Sr2Ir2GaSi (P4mm) was studied in DFT-r2SCAN, where its shear modulus μ equals 38.3 GPa, its elastic modulus (E) equals 90.3 GPa, its Poisson's coefficient ν equals 0.18, its density ρ equals 7.85 g/cm³, its bulk modulus −V(∂P/∂V) equals 31.7 GPa and its universal anisotropic index equals 3.2.
La3NiRh (C2/m) was studied in DFT-r2SCAN, where its shear modulus μ equals 7.2 GPa, its elastic modulus (E) equals 20.3 GPa, its Poisson's coefficient ν equals 0.41, its density ρ equals 6.72 g/cm³, its bulk modulus −V(∂P/∂V) equals 35.8 GPa and its universal anisotropic index equals 16.
MgMn3C (P4mm) was studied in DFT-r2SCAN, where its shear modulus μ equals 73.3 GPa, its elastic modulus (E) equals 175 GPa, its Poisson's coefficient ν equals 0.19, its density ρ equals 4.99 g/cm³, its bulk modulus −V(∂P/∂V) equals 93.9 GPa and its universal anisotropic index equals 0.02.
Within DFT-r2SCAN, Gd4GeO8 (Pnma) is found to have a shear modulus μ of 50.0 GPa, an elastic modulus (E) of 132 GPa, a Poisson's coefficient ν of 0.32, a density ρ of 7.51 g/cm³, a bulk modulus −V(∂P/∂V) of 112 GPa and a universal anisotropic index of 0.93. In the lab, Gd4GeO8 (phase not stated) shows a density of 7.77 g/cm³.
ZrTaAs (Pnma) was studied in DFT-r2SCAN, where its shear modulus μ equals 94.4 GPa, its elastic modulus (E) equals 240 GPa, its Poisson's coefficient ν equals 0.27, its density ρ equals 10.6 g/cm³, its bulk modulus −V(∂P/∂V) equals 174 GPa and its universal anisotropic index equals 0.51.
Sr2ScO3Cl (P4/nmm) was studied in DFT-r2SCAN, where its shear modulus μ equals 47.8 GPa, its elastic modulus (E) equals 119 GPa, its Poisson's coefficient ν equals 0.25, its density ρ equals 4.29 g/cm³, its bulk modulus −V(∂P/∂V) equals 77.0 GPa and its universal anisotropic index equals 0.36.
Nb5Zn (P4/mmm) was studied in DFT-r2SCAN, where its shear modulus μ equals 39.7 GPa, its elastic modulus (E) equals 110 GPa, its Poisson's coefficient ν equals 0.39, its density ρ equals 8.47 g/cm³, its bulk modulus −V(∂P/∂V) equals 168 GPa and its universal anisotropic index equals 0.83.
YbAl3(BO3)4 (R32) was studied in DFT-r2SCAN, where its shear modulus μ equals 82.5 GPa, its elastic modulus (E) equals 218 GPa, its Poisson's coefficient ν equals 0.32, its density ρ equals 4.55 g/cm³, its bulk modulus −V(∂P/∂V) equals 196 GPa and its universal anisotropic index equals 1.3. In experiments on it, the density is 4.574 g/cm³.